First-principles data

cubic ZnS (F-43m) with Ga on 1.56% of the Zn sites (4.0×10²⁰ cm⁻³), periodic array of neutral dopants, at the undoped r2SCAN lattice, no spin-orbit coupling by r²SCAN (remark: not checked against measurements) => theoretical band gap of the undoped host 2.704 eV, theoretical gap between the doped cell's filled and empty bands (at the sampled k-points) 0.009 eV